Calculated properties

GaBN2 [No. 115] was studied in DFT (LDA) (remark: doubtful: it includes the strain energy of another functional's geometry), where its energy of mixing ΔE_mix (reference states: GaN and BN, both in space group F-43m) equals 328.7 meV atom⁻¹. Within DFT (LDA), GaB3N4 [No. 215] (remark: doubtful: it includes the strain energy of another functional's geometry) is found to have an energy of mixing ΔE_mix (reference states: GaN and BN, both in space group F-43m) of 330.4 meV atom⁻¹.